formula & symmetry & system & method & remark & result \\
\hline
tetragonal (P42/nmc) ZrO$_2$ doped with 37.5 at.% Sn (cation basis) & - & cell and ions relaxed to zero stress, single Zr$_{20}$Sn$_{12}$O$_{64}$ SQS cell & PBEsol & not checked against measurements & shortest edge length of the pseudo-cubic unit cell 5.070 Å; intermediate axis length of the pseudocubic unit cell 5.079 Å; longest pseudocubic lattice constant 5.324 Å \\
a-InGaZnO (In:Ga:Zn = 2:3:1) & - & O atom (bonded to 3 Ga; 3.04 Å from the defect) at an O vacancy (charge 0; the missing O was bonded to 1 In and 2 Ga; nearest metals Ga at 1.5 Å, Ga at 1.5 Å, In at 2.3 Å, Ga at 2.7 Å and Ga at 3.5 Å) & r2SCAN & such values missed their lab check; a learned potential made the glass & ¹⁷O quadrupolar coupling constant C_Q 4.32 MHz; asymmetry parameter of the nuclear quadrupole interaction 0.88 \\
H2O impurity (one molecule, intact or as two OH) in amorphous 1:1:4 In-Ga-Zn oxide & - & at a site beside a void where it rests at charge 0 as two hydroxyls, with O bonded to Zn at 1.97 Å, Zn at 1.98 Å, Zn at 2.00 Å, and O bonded to Zn at 1.88 Å, Zn at 2.10 Å, Ga at 2.14 Å & HSE06 & a learned potential made the glass; not checked against measurements, and a related check on crystals missed; one site in one model; includes a lasting rearrangement of the glass & energy of two hydroxyls relative to the intact molecule -0.30 eV \\
Ru(tmm)(CO)3 adsorbed on Ru(0001) & - & tmm: trimethylenemethane & rev-vdW-DF2 & some starts fell apart, so it may be short-lived & longest C-O bond length in the adsorbate 1.21 Å \\
bare β-Si$_3$N$_4$ (0001) surface & - & W atom (in F4W; bonded to 4 F, and to N of the surface) of reacted WF6 (split into F4W (on N and Si) and 2 × F (on Si)), areal coverage of 0.67 per square nanometer & r2SCAN on r2SCAN+rVV10 geometries & the surface is metastable, as it has a lower form; other products may be lower; less sure, as electrons probably drifted into a level that the hole pulls down & net Bader charge of the core-ionized tungsten atom, core-hole charge included 2.69 e; number of electrons gained by the adsorbate on core-hole formation from Bader analysis, which overestimates the charge transfer 0.99 \\
beta-Ga2O3 & C2/m & H on O's site, threefold (two tetrahedral Ga neighbors) O site, charge +1, no free-carrier scattering, 1e20 defects/cm³ & PBEsol (partly with r2SCAN force constants) + T-matrix and Boltzmann transport & the same calculation in r2SCAN missed its lab check on dopants that give free carriers; the defect's scattering is probably a little low & average phonon-defect relaxation rate 1/τ at 1.5 THz, force-constant change only 1.0 ns⁻¹; average phonon-defect relaxation rate 1/τ at 2 THz, force-constant change only 3.7 ns⁻¹; average phonon-defect relaxation rate 1/τ at 3 THz, force-constant change only 62 ns⁻¹; average phonon-defect relaxation rate 1/τ at 4 THz, force-constant change only 44 ns⁻¹; average phonon-defect relaxation rate 1/τ at 6 THz, force-constant change only 62 ns⁻¹ \\
HfF4(100) with one added HfF4 unit & - & reaction Hf* + 4 F* + 3 Sn(acac)2(g) → HfF(acac)3(g) + 3 SnF(acac)(g) at the added Hf atom (originally bonded to 6 F), 1.52 nm² cell & RPBE//r2SCAN+rVV10 & r2SCAN+rVV10 missed its lab check on which materials etch & energy change of the overall reaction per etched atom -0.85 eV \\
gaseous SeCl(OiPr) & - & name: chloro(isopropoxo)selenium & ωB97X-D3(BJ) & - & zero-point energy correction 2.732 eV \\
zinc-blende AlP & F-43m & S on P's site, with the pure elements as reservoirs & r2SCAN with HSE06 band edges & not checked against measurements & formation energy ΔE$_f$ with the Fermi level at the center of the bandgap -0.77 eV; energetically most favorable charge state, Fermi level halfway between VBM and CBM 1 e \\
NbPt$_3$ & Pmmn & r²SCAN meta-GGA geometry, axes labelled b, c, a from longest to shortest & r2SCAN with spin–orbit coupling + Boltzmann transport with a constant relaxation time & the same calculation in r2SCAN missed its lab check on Hall coefficients for a constant mean free path; so anisotropic that a polycrystal's value can lie far from the mean & normal Hall coefficient at 295 K (low field along a, negative for n-type conduction) 9.97 ×10⁻¹⁰ m³/C; ordinary R$_H$ (B ∥ b, B → 0, 295 K) 7.03 ×10⁻¹⁰ m³/C; low-field ordinary R$_H$ (295 K, H ∥ c) 4.45 ×10⁻¹⁰ m³/C; orientationally averaged weak-field ordinary Hall coefficient at 295 K 7.15 ×10⁻¹⁰ m³/C \\
single Cl_Si defect in the first atomic layer of Co/Si-terminated CoSi(100) & - & optimized geometry has Cl off its nominal site & rev-vdW-DF2 & - & vertical position of Cl above the clean surface's outermost atoms 1.05 Å; off-site relaxation distance of chlorine 1.43 Å; shortest Cl–Co distance 2.24 Å; partial charge on Cl from Bader analysis -0.50 e; maximum displacement of the host atoms 0.10 Å \\
the aqueous equilibrium [Ti(OH)4(H2O)2] + C7H6O3 ⇌ [Ti(C7H4O3)(OH)2(H2O)2] + 2 H2O & - & ligand, in any protonation state: salicylate & ωB97M-V/SMD//B3LYP-D4 with 12 explicit outer waters & not checked against measurements, and ωB97M-V/SMD's mean absolute error on binding constants is 1.8 log units & log10 equilibrium constant (25 °C) 9.8; ΔG°_rxn(25 °C) -55.8 kJ/mol \\